Calculated properties

Crystal	Space group	Case	Method	Mean radial displacement of the defect's first coordination shell (positive outward) [Å]	Displacement d_max of the most displaced host atom [Å]
SnSi3CGe3	P3m1	neutral Ge-on-Sn antisite, 32-atom cell	DFT (PBEsol)	-0.123	0.148